- W2ZrC3 [P-3m1]: DFT-LDA density of states within about 0.2 eV of the Fermi level 0.462 states/eV per atom
- LaY [P-6m2], +3.6% biaxial strain in the (0001) plane: DFT-LDA (remark: doubtful) density of states within about 0.2 eV of the Fermi level 1.780 states/eV per atom, energy relative to the unstrained cell 16.86 meV/atom